Calculated properties

compound & space group & theory & average volume per atom [Å³/atom] \\
\hline
monoclinic Ta$_{3}$W$_{6}$Mo$_{2}$ & No. 12 & PET-OMat-S (machine-learned potential) & 16.6 \\